First-principles data

formula; system; functional; average bond distance between Cu and the carboxyl O of the ligand [Å]; ⟨r(Cu–OH2)⟩ [Å]; number of H-bonds donated by the solute to the outer waters; H-bond count with outer waters (solute as acceptor)
[Cu(C8H4O4)(H2O)4] (solvent: water); "square pyramidal, doublet, ligand bound by 1 carboxyl O; ligand, in any protonation state: phthalate"; B3LYP-D4/C-PCM with 12 explicit outer waters; 1.971; 2.103; 5; 6